Computed values

Crystal & System & Functional & Remark & Molecular ΔE$_{ads}$ (negative for binding) [eV] \\
\hline
non-crystalline HfO$_{2}$ with 6.7 surface OH groups per square nanometer & 1,2-ethanedithiol adsorbed, 1.19 nm² cell & optB88-vdW//r2SCAN+rVV10 & not checked against measurements; one patch of a glass that a learned potential made & -1.27 \\
non-crystalline SiO$_{2}$ with 4.1 surface OH groups per square nanometer & aniline adsorbed, 1.45 nm² cell & r2SCAN+rVV10 & not checked against measurements; one patch of a glass that a learned potential made; the slab has a lower form & -1.13 \\
clean (110) facet of W & HfCl4 adsorbed on a full inhibitor layer of butanoic acid (bound by nPrCOOH → C4H7O* + O* + ½ H2; 4.0 per nm²), less one molecule per cell,, 1.48 nm² cell & rev-vdW-DF2//r2SCAN+rVV10 & not checked against measurements & -1.71 \\
clean (0001) facet of Ru & bis(ethylcyclopentadienyl)ruthenium adsorbed on a full inhibitor layer of butanethiol (bound by BuSH → C4H9S* + ½ H2; 5.7 per nm²), 1.57 nm² cell & optB88-vdW//r2SCAN+rVV10 & not checked against measurements & -0.75 \\
amorphous Si3N4 with 4.3 NH2 and 4.3 NH per nm² & (cyclopentadienyl)trimethoxohafnium adsorbed on a full inhibitor layer of acetylacetone (enol) (bound by Hacac + NH2* → C5H7O2* + NH3; 3.4 per nm²), less one molecule per cell,, 1.16 nm² cell & optB88-vdW//r2SCAN+rVV10 & not checked against measurements; one patch of a glass that a learned potential made; the slab has a lower form & -0.98 \\
non-crystalline Al$_{2}$O$_{3}$ with 7.2 surface OH groups per square nanometer & bis(tert-butylimido)bis(dimethylamido)molybdenum adsorbed on a full inhibitor layer of bis(dimethylamino)dimethylsilane (bound by SiMe2(NMe2)2 + H* → SiC4H12N* + C2H7N; 1.8 per nm²), less one molecule per cell,, 1.11 nm² cell & optB88-vdW//r2SCAN+rVV10 & not checked against measurements; crowded by its periodic images; it binds more strongly between the inhibitors; one patch of a glass that a learned potential made; the slab has a lower form & -1.63 \\
clean (110) facet of Mo & H2 adsorbed, 1.12 nm² cell & rev-vdW-DF2//r2SCAN+rVV10 & this method missed its lab check on desorption & -0.40 \\
bare TiN(100) & HfCl4 adsorbed on a full inhibitor layer of bis(dimethylamino)dimethylsilane (bound by SiMe2(NMe2)2 → SiC4H12N* + C2H6N*; 1.1 per nm²), 1.78 nm² cell & optB88-vdW//r2SCAN+rVV10 & not checked against measurements; its electronic state is in doubt & -2.73 \\